Computed values

4H-SiC (P63mc), F on C's site, 4H polytype, hexagonal (h) C site, charge +3, no free-carrier scattering, 1e20 defects/cm³, averaged over directions by r2SCAN + T-matrix and Boltzmann transport (remark: this method missed its lab check on dopants that give free carriers; rough, as a distortion around the defect is nearly unstable) → κ_L (300 K, defect mass perturbation only) 416 W m-1 K-1
MoOCl2 adsorbate on Mo(111) by RPBE//rev-vdW-DF2 (remark: the same calculation in rev-vdW-DF2 missed its lab check on binding energies) → Gibbs adsorption energy within the harmonic approximation at 200 °C and 10 Pa -3.47 eV, Gibbs adsorption energy within the harmonic approximation at 300 °C and 10 Pa -3.17 eV, Gibbs adsorption energy within the harmonic approximation at 400 °C and 10 Pa -2.87 eV
cubic Al3Sc (Pm-3m, cubic), Sc substituting for Al at the (111) coherent twin boundary, reflection twin by r2SCAN (VASP) (remark: not checked against measurements) → segregation energy at the site closest to the fault plane (negative = bound) 0.048 eV, segregation energy at the lowest-energy site near the fault (negative = bound) -0.069 eV, change in the fault energy per 1% of sites (of the Al sites, estimated for a dilute random solution) -4.9 mJ/m²
bare Ru(0001), reaction Hf(NEtMe)4 → Hf(NEtMe)3* + NEtMe* (Hf(NEtMe)4 = tetrakis(ethylmethylamido)hafnium) at a full inhibitor layer of trimethoxy(propyl)silane (bound by Si(nPr)(OMe)3 → SiC6H15O3* + ½ H2; 1.9 per nm²), 1.57 nm² cell, gas at 10 Pa by transition-state theory on optB88-vdW//r2SCAN+rVV10 (remark: not checked against measurements; the inhibitors move aside, over an unknown barrier; with estimated vibrations) → common logarithm of the net per-site reaction rate in s⁻¹ at 150 °C, competition from other reactions ignored -25.6, common logarithm of the net per-site reaction rate in s⁻¹ at 250 °C, competition from other reactions ignored -22.0, common logarithm of the net per-site reaction rate in s⁻¹ at 350 °C, competition from other reactions ignored -19.6
borophosphosilicate glass with three B and two P to 14 Si (modelled as Si28B6P4O75), one Xe atom, at one cell's bottleneck, in a ring of 7 Si, 1 B and 8 O atoms, centred 1.62 Å from the nearest atom of the undisturbed glass, closest contact Xe to B 2.68 Å by r2SCAN+rVV10 (remark: the glass is a bond-switching model) → length of the jump through the saddle point 4.4 Å, maximum displacement of any glass atom between the initial and final states of the hop 1.6 Å, barrier height of that single hop above the higher of its two minima, at coarser numerical settings 0.11 eV, activation energy for that single hop out of the deeper well (coarser computational settings) 2.29 eV
orthorhombic WP, at the r2SCAN equilibrium geometry, lattice constants ordered b < a < c by LAK + Boltzmann transport with a constant mean free path (remark: not checked against measurements) → orbital magnetoresistance with the field perpendicular to the current (three-axis average, field × mean free path = 100 T nm) 0.96 %, orbital magnetoresistance with the field perpendicular to the current (three-axis average, field × mean free path = 1000 T nm) 29 %, three-axis-averaged longitudinal orbital magnetoresistance at Bλ = 100 T·nm 0.49 %, three-axis-averaged longitudinal orbital magnetoresistance at Bλ = 1000 T·nm 10 %
bare TiSi2(001) in the C54 phase, tricarbonyl(trimethylenemethane)ruthenium adsorbed on a full inhibitor layer of pyridine (bound by pyridine → C5H4N* + H*; 3.8 per nm²), slab cell with a surface area of 1.57 nm² by transition-state theory on rev-vdW-DF2//r2SCAN+rVV10 (remark: not checked against measurements; the slab has a lower form; with estimated vibrations) → log10 of the molecular desorption rate constant in s⁻¹ at 150 °C 12.0
the gas-phase dissociation Sb(SiH3)2⁻ → Sb(SiH3) + SiH3⁻ by ωB97M-V//ωB97X-D3(BJ) (remark: not checked against measurements) → 0 K dissociation energy 2.99 eV
InGaZnO4 (amorphous, low density, 4.75 g/cm³), O atom (bonded to 2 In and 1 Zn at 1.92 to 2.06 Å), quenched, defect-free, sample ID 1 by LAK on r2SCAN geometries (remark: such values missed their lab check; a learned potential made the glass) → ¹⁷O QCC (C_Q) 4.42 MHz
hexagonal VSi2 (P6222, hexagonal), N interstitial defect by RPBE + defect scattering theory (remark: not checked against measurements; only the initial slope, as a whole at.% may add far less) → isotropic average of the dilute-limit defect resistivity per at.% 51.0 μΩ cm per at.%
NH2/H-terminated Si(100)-(2×1) (one of each per dimer, all NH2 on the same side of the dimer row), band of the bend of NH bonded to two Si (mixed with the wag of NH2 bonded to Si; the lower in wavenumber of 2 such; one mode per cell) at the reacting site after the step N-H* + SiMe3(NMe2) → N-SiMe3* + HNMe2, A_cell = 1.2 nm² by rev-vdW-DF2 (remark: not checked against measurements; the product may have lower forms) → IR band intensity per simulation cell (electric field along the surface normal) 6.8 km/mol
amorphous In-Ga oxide (In:Ga = 3:1), Ga atom (neighbours O at 1.84, 1.85 and 1.89 Å; H at 1.59 Å; nearest metal In at 2.99 Å; 1.59 Å from the defect) at an O vacancy holding one H (charge +1; as H on metal; the missing O was bonded to 3 In and 1 Ga; nearest metals Ga at 1.8 Å, In at 2.3 Å, In at 2.4 Å, In at 2.8 Å and In at 3.7 Å) by r2SCAN ΔSCF (remark: not checked against measurements; a learned potential made the glass; without the cell's charged background, about 0.2 eV higher per unit of positive charge) → Ga 2p core-level shift (CLS) from the mean Ga binding energy in the pristine film 0.32 eV
bare Rh(111), Cl atom (bonded to Si; one of 2 alike) of intact adsorbed Si2Cl6, coverage 1.01 per nm² by r2SCAN+rVV10 (remark: at best metastable, as a reacted form is lower) → chlorine–silicon bond length 2.06 Å, vertical distance above the highest heavy atom of the adsorbate-free surface 5.2 Å
polar orthorhombic (Pca21) HfO2 with V on 3.12% of the cation sites and N on 1.56% of the anion sites, stress-free, one quasi-random Hf31VO63N cell by r2SCAN+rVV10 → average effective coordination number of V 3.8, average bond length l_av of V 1.839 Å, average effective coordination number of Hf 6.7, average bond length l_av of Hf 2.129 Å, average effective coordination number of O 3.4, average bond length l_av of O 2.125 Å
free-standing (110) film of 10 cation layers cut from zinc blende (F-43m) AlN, Miller indices referred to a 4.4 × 4.4 × 4.4 Å cell, 2×2 surface cell, 3 H2O adsorbed per 54 Å² cell on each surface by r2SCAN+rVV10 (remark: not checked against measurements; sensitive to the arrangement of H; the k-mesh can miss a band edge) → electron affinity E_vac − E_C (bulk E_C, avg. of both faces) 2.62 eV
supported Ta_4 cluster on bare c-TaN(100) with a distorted substrate, most stable configuration found, no reaction with the surface by r2SCAN+rVV10 (remark: this method missed its lab check; rests on an intact structure that is metastable against reacting with the surface; the program warned about an electronic state; the slab's magnetism may be an artefact; a soft, vacancy-free slab, unlike the real crystal) → energy to remove one atom from the cluster as an isolated adatom 3.07 eV
zinc-blende InP (F-43m), Ge on In's site, charge +1, no free-carrier scattering, 1e20 defects/cm³ by r2SCAN + T-matrix and Boltzmann transport (remark: this method missed its lab check on dopants that give free carriers; the defect's scattering is probably a little low) → lattice thermal conductivity at 300 K with a boundary scattering length of 20 nm 3.99 W m-1 K-1, lattice thermal conductivity at 300 K with a boundary scattering length of 100 nm 9.45 W m-1 K-1, lattice thermal conductivity at 300 K with a boundary scattering length of 1000 nm 21.3 W m-1 K-1
MnP-type NiSi, Sn-for-Ni substitution by PBEsol (remark: not checked against measurements) → change in defect formation energy at -1.5% volumetric strain under hydrostatic deformation 272 meV, change in defect formation energy at +1.5% volumetric strain under hydrostatic deformation -264 meV, strain-induced change in formation energy, (001) biaxial strain of -2% 493 meV, strain-induced change in formation energy, (001) biaxial strain of +2% -510 meV, formation energy change ΔE_form (uniaxial stress ∥ [100], -1% strain) 40 meV, formation energy change ΔE_form (uniaxial stress ∥ [100], +1% strain) -41 meV
the gas-phase dissociative ionization e⁻ + NHF → NF⁺ + H + 2 e⁻ by PBE0-D3(BJ)//ωB97X-D3(BJ) (remark: not checked against measurements) → thermodynamic threshold (T = 0 K) 15.46 eV
an adlayer of atomic O on Si-terminated PtSi(011) (axes b < a < c), 1.58 nm² cell by r2SCAN+rVV10//rev-vdW-DF2 (remark: not checked against measurements; the surface itself rearranges; may be far too high, as forms that rebuild the surface were set aside) → average formation energy per adsorbate with respect to O2 gas, 7.6 adsorbates/nm² -3.11 eV, average formation energy per adsorbate with respect to O2 gas, 10.8 adsorbates/nm² -2.96 eV
gas-phase electron–AlH2F collision process yielding the AlH2⁺ fragment ion, a neutral F atom and 2 free electrons by PBE0-D3(BJ)//ωB97X-D3(BJ) (remark: not checked against measurements) → thermodynamic threshold (T = 0 K) 13.74 eV
polar orthorhombic (Pca21) Hf0.5Zr0.5O2 with La on 6.25% of the cation sites and compensating vacancies on 1.56% of the O sites, (111) film at 0% biaxial strain, one quasi-random Hf15Zr15La2O63 cell, uniform polarization reversal through the tetragonal structure by LDA (remark: not checked against measurements; the tetragonal structure is distorted) → energy barrier for polarization reversal 53.3 meV per formula unit, energy of the switched state referenced to the as-built state, dopants staying on the same sites 40.4 meV per formula unit, spontaneous polarisation along c, taken as half the switched charge 49.5 μC/cm2
gaseous SiF3(dmae), name: (2-dimethylaminoethoxy)trifluorosilane by binary-encounter-Bethe (BEB) theory on Hartree-Fock orbitals with an ωB97M-V threshold (remark: not checked against measurements) → maximum of the total ionization cross section σ_ion(E) for electron collisions 17.3 Å², electron energy at the ionization cross section maximum 96 eV
pristine NiAl (110) facet, C atom (bonded to 3 H and O) of intact adsorbed MeOH, 1.08 nm⁻² coverage by r2SCAN ΔSCF on r2SCAN+rVV10 geometries (remark: not checked against measurements) → core-level C 1s binding-energy shift (relative to C bonded to 3 H and O in gaseous MeOH, after adding the adsorbate-free surface's work function) -0.79 eV, initial-state part of the C 1s shift (relative to C bonded to 3 H and O in gaseous MeOH, after adding the adsorbate-free surface's work function) 1.74 eV, final-state (screening) part of the C 1s shift (relative to C bonded to 3 H and O in gaseous MeOH, after adding the adsorbate-free surface's work function) -2.53 eV